{"formula": "Ge-site vacancy close to the SiO₂/Si₀.₂₅Ge₀.₇₅(001) interface with relaxed Si₀.₂₅Ge₀.₇₅", "case": "Si₀.₂₅Ge₀.₇₅ side of interface 2, d = 3.3 Å, NN = 3 Ge + 1 Si", "xc": "DFT (r2SCAN)", "remark": "one site in one model; a nearby site is lower; a lower state of another sort isn't counted; the same calculation in HSE06 missed its lab check", "transition level above valence band of Si0.25Ge0.75 (-1/-2) [eV]": 0.42}